{"formula": "Ti₂HfMoC₄", "sg": "C2/m", "case": "(001)-plane biaxial strain: +0.75%", "xc": "HSE06", "near-Fermi-level density of states (DOS, window half-width ≈ 0.2 eV) [states/eV per atom]": 0.266, "E(ε) − E(0) [meV atom⁻¹]": 2.426, "mean in-plane stress (negative in compression) [GPa]": 4.742}
{"formula": "Ba₂PtCoSb₂", "sg": "P6̄m2", "xc": "PBEsol", "remark": "without LO-TO splitting", "highest Γ-point phonon frequency [cm⁻¹]": 200}